Simulation summary

r2SCAN gives monoclinic Cs2PbCu4S4 in C2/m a calculated band gap of 1.0 eV.
Experimentally, NbN (Fm-3m) has a band gap of 0 eV (δ, cubic, a metal, no gap). r2SCAN predicts that NbN in Fm-3m has a calculated band gap of 0.0 eV.
an optimally tuned hybrid with spin-orbit coupling gives β-K2SO4-type Ba2SiO4 a calculated band gap of 7.7 eV.
r2SCAN+rVV10 gives hexagonal Gd(OH)S in P63mc a calculated band gap of 3.1 eV.
r2SCAN+U+rVV10 predicts that monoclinic K2MnPdBr6 in P21/c has a calculated band gap of 0.3 eV.
r2SCAN+rVV10 predicts that monoclinic RbCr3As3 in P21/m (no spin) has a calculated band gap of 0.0 eV.
r2SCAN+U+rVV10 gives tetragonal CoO in P4/nmm a calculated band gap of 2.5 eV.
rev-vdW-DF2 predicts that orthorhombic SiS in Pnma has a calculated band gap of 0.0 eV.
r2SCAN predicts that rhombohedral LiMn2TaO6 in R3 has a calculated band gap of 1.3 eV.
HSE06 predicts that Li2FeSiO4 in P21 has a calculated band gap of 3.6 eV.
r2SCAN gives tetragonal Na2C2 in I4/mmm a calculated band gap of 4.2 eV.
r2SCAN+U predicts that monoclinic V2O3F4 in Cc has a calculated band gap of 2.9 eV.
r2SCAN gives tetragonal BeB2Te4 in I-4 (no spin) a calculated band gap of 1.2 eV.
HSE06 predicts that tetragonal Ruddlesden-Popper Sr3Hf2O7 has a calculated band gap of 5.3 eV.
r2SCAN gives orthorhombic SrVTcB6 in Imm2 a calculated band gap of 0.0 eV.
HSE06 predicts that orthorhombic KNbSe3 in Cmc21 has a calculated band gap of 0.4 eV.